Simulation summary

We ran r²SCAN+rVV10 on Cu2HgSiTe2Se2 (Fmm2) and found that its one-dimensional r.m.s. amplitude of vibration of copper atoms at 0 K is 0.054 angstrom, its one-dimensional r.m.s. amplitude of vibration of mercury atoms at 0 K is 0.047 angstrom, its one-dimensional r.m.s. amplitude of vibration of silicon atoms at 0 K is 0.050 angstrom, its one-dimensional r.m.s. amplitude of vibration of tellurium atoms at 0 K is 0.039 angstrom and its one-dimensional r.m.s. amplitude of vibration of selenium atoms at 0 K is 0.044 angstrom.